First-principles data

Formula; Symmetry; System; Functional; Shortest Si–As separation, defect charge +4 [Å]; Shortest Si–As separation, defect charge +2 [Å]
α-As2Te3; C2/m; interstitial Si; HSE06 hybrid DFT; 2.34; 2.39